First-principles data

Crystal & Case & Functional & Remark & Segregation energy from a substitutional site in bulk Mo (negative if bound) (most stable site) [eV] \\
\hline
arsenic at the Σ5 (310)[001] symmetric tilt grain boundary in bcc molybdenum & one solute per 0.78 nm² of boundary area & DFT-PBEsol & the same calculation in r2SCAN missed its lab check & -0.88 \\